First-principles data

Crystal, Space group, Functional, V/N [A^3/atom]
Zr9Hf5YO29Cl, "P1, No. 1", SCAN, 13